Simulation summary

DFT-r2SCAN run on Zn3AuBa2 in Fmmm, no. 69, element: Au finished: quadrupolar splitting in the ¹⁹⁷Au Mössbauer spectrum = 3.35 mm/s